Simulation summary

According to DFT-PBEsol, Ta$_{3}$Mo$_{2}$ in I4/mmm has a density of states N(E) averaged over approximately E$_{F}$ ± 0.2 eV of 0.820 states/eV per atom, a G$_{VRH}$ of 72.00 GPa, an E$_{VRH}$ of 196.1 GPa, a C$_{11}$ of 380.2 GPa, a C$_{12}$ of 158.4 GPa and a C$_{13}$ of 171.6 GPa. According to DFT (LDA), LaIrSiN in P4/nmm has a density of states N(E) averaged over approximately E$_{F}$ ± 0.2 eV of 0.340 states/eV per atom. According to DFT-r2SCAN, TaV2W3 in Amm2 has a density of states N(E) averaged over approximately E$_{F}$ ± 0.2 eV of 0.821 states/eV per atom, an orientationally averaged unscreened plasma frequency of 6.337 eV and a ρ × λ (directional average) of 7.162 10⁻¹⁶ Ω m². At the HISS level, NaCO3 in R-3c (remark: doubtful: the average over energy may be far from the value at the Fermi level itself, and can even change the other way) shows a density of states N(E) averaged over approximately E$_{F}$ ± 0.2 eV of 0.742 states/eV per atom. At the DFT-r2SCAN level, Ag4SrSb2 in R-3m shows a density of states N(E) averaged over approximately E$_{F}$ ± 0.2 eV of 0.130 states/eV per atom. According to DFT-r2SCAN, In$_{4}$SSe in C2/m (ε$_{biax}$ = +2% in the (001) plane, all other strains zero) has a density of states N(E) averaged over approximately E$_{F}$ ± 0.2 eV of 0.262 states/eV per atom, an energy relative to the unstrained structure of 4.186 meV per atom and a mean biaxial stress (tension positive) of 1.138 GPa. At the PBEsol+SOC level, SiSn in P-4m2 shows a density of states N(E) averaged over approximately E$_{F}$ ± 0.2 eV of 0.077 states/eV per atom. At the SOGGA level, As$_{3}$BN$_{4}$ in P$\bar{4}$3m (lattice parameters set to In$_{3}$BN$_{4}$ values) shows a density of states N(E) averaged over approximately E$_{F}$ ± 0.2 eV of 0.563 states/eV per atom. According to MGGAC, diplatinum silicide in I4/mmm (strained +1.8% in shear between [110] and [001]) has a density of states N(E) averaged over approximately E$_{F}$ ± 0.2 eV of 0.238 states/eV per atom and a ⟨v$_{F}$⟩ of 11.04 10⁵ m/s. At the WC level, Mn$_{2}$FeZn in P4/mmm shows a density of states N(E) averaged over approximately E$_{F}$ ± 0.2 eV of 0.753 states/eV per atom, a ⟨v$_{F}$⟩ of 2.586 10⁵ m/s, a spin polarization near E$_{F}$ of 34.72 % and a largest on-site spin moment of 2.235 Bohr magnetons. According to TPSS, HfZrTi$_{2}$As$_{2}$ in I4mm has a density of states N(E) averaged over approximately E$_{F}$ ± 0.2 eV of 0.507 states/eV per atom. At the DFT-HSE06 level, AgAu$_{4}$Sn in F$\bar{4}$3m shows a density of states N(E) averaged over approximately E$_{F}$ ± 0.2 eV of 0.469 states/eV per atom. At the vdW-DF-cx level, LaLiBi$_{2}$ in P4/nmm (remark: doubtful) shows a density of states N(E) averaged over approximately E$_{F}$ ± 0.2 eV of 0.296 states/eV per atom. According to DFT-PBEsol, HfZrMoN$_{2}$ in R3m has a density of states N(E) averaged over approximately E$_{F}$ ± 0.2 eV of 0.453 states/eV per atom, a G$_{VRH}$ of 110.5 GPa, an E$_{VRH}$ of 289.0 GPa, a C$_{11}$ of 434.1 GPa, a C$_{12}$ of 117.2 GPa and a C$_{13}$ of 185.8 GPa. At the HSE06+D3(BJ) level, ZrTe2 in R-3m shows a density of states N(E) averaged over approximately E$_{F}$ ± 0.2 eV of 0.202 states/eV per atom and a ⟨v$_{F}$⟩ of 5.920 10⁵ m/s. According to HSEsol, Hf2InC in R3m has a density of states N(E) averaged over approximately E$_{F}$ ± 0.2 eV of 0.179 states/eV per atom and a ⟨v$_{F}$⟩ of 7.738 10⁵ m/s.